Calculated properties

According to DFT-LDA, an antimony dopant on a zirconium site (SbZr) in HfZr2S6 (space group C2/m, no. 12) (16.7% Sb) (remark: doubtful) has a net spin moment of the cell of 0.002 μB and a largest spin moment on one atom of 0.000 μB. According to PBE+U, the neutral hydrogen interstitial (H_i) in cubic strontium titanate (space group Pm-3m, no. 221) (40-atom cell) has a net spin moment of the cell of 1 μB and a largest spin moment on one atom of 0.422 μB. According to AM05, a neutral Sn vacancy in Ba3ZrSn2O9 (space group P-3m1) (45-atom cell) has a net spin moment of the cell of 4 μB and a largest spin moment on one atom of 0.395 μB. According to GGA-PBEsol, the neutral hydrogen interstitial (H_i) in ScGaAl2O6 (space group R3, no. 146) (40-atom cell) has a net spin moment of the cell of 1 μB and a largest spin moment on one atom of 0.295 μB. At the DFT-LDA level, a hafnium dopant on an yttrium site (HfY) (site 2 of 2) in Y2TaNbO8 (space group C2, no. 5) (1 in 4) shows a net spin moment of the cell of 1 μB and a largest spin moment on one atom of 0.583 μB. According to rSCAN, a neutral native oxygen interstitial (O_i) in α-silver gallium oxide (28-atom cell) has a net spin moment of the cell of 2 μB and a largest spin moment on one atom of 0.642 μB. According to GGA-PBEsol, neutral antisite manganese on the iron sublattice (MnFe) in MnFeNi (space group P3m1, no. 156) (27-atom cell) (remark: doubtful) has a net spin moment of the cell of 0.323 μB. According to RPBE, a bismuth dopant on a germanium site (BiGe) (site 2 of 2) in Ge3SiO8 (space group C2, no. 5) (16.7% Bi) has a net spin moment of the cell of 1 μB and a largest spin moment on one atom of 0.255 μB.